Computed values

clean Si(100)-p(2×2) with buckled dimers, one impact of a neutral 50 eV Ar atom, incident at 55° from the normal, on a line that passes 0.80 Å from Si at the top and 1.31 Å from Si 1.4 Å below the top, slab at 0 K by RPBE on r²SCAN geometries (remark: not checked against measurements; one trajectory, not a mean) => lasting change in total energy on going from the undisturbed target and free incident particle to the relaxed target plus any departed particles at rest 5.13 eV
amorphous mixed oxide of indium, gallium and zinc in the atomic proportions 1:3:2, O atom (bonded to 2 In and 1 Ga at 1.82 to 2.22 Å), undefected host, quenched structure no. 7 by HSE06 on r²SCAN geometries (remark: such values missed their lab check; a learned potential made the glass) => C_Q(¹⁷O) 5.05 MHz
gas-phase reaction AlH2(Me-amd) → AlH(CH3NC(CH2)NCH3) + H2, Me-amd: N,N'-dimethylacetamidinate by CCSD(T)//PBE0-D3(BJ) (remark: the same calculation in ωB97M-V missed its lab check) => enthalpy of reaction at 298 K 153.4 kJ/mol
the gas-phase dissociative ionization e⁻ + GeCl2(NH3) → GeCl(NH3)⁺ + Cl + 2 e⁻ by CCSD(T)//ωB97X-D3(BJ) (remark: not checked against measurements) => thermochemical threshold E_th(0 K) 10.42 eV